Within r²SCAN molecular dynamics, the recoil ejection of Br from the surface of (110)-oriented copper with 11.2 × 10¹⁴ bromine atoms/cm² added to its bare surface (single trajectory, topmost Br bonded to 2 Cu atoms of the slab and given 4.446 eV of kinetic energy along the outward normal, 0.72 nm² supercell, T = 0 K) is found to have an instantaneous restoring force experienced by Br at time 16.46 fs of 1.69 eV/Å, an instantaneous restoring force experienced by Br at time 35.04 fs of 1.93 eV/Å, an instantaneous restoring force experienced by Br at time 56.96 fs of 1.60 eV/Å, an instantaneous restoring force experienced by Br at time 78.82 fs of 1.26 eV/Å, an instantaneous restoring force experienced by Br at time 110.67 fs of 0.75 eV/Å and an instantaneous restoring force experienced by Br at time 152.52 fs of 0.40 eV/Å.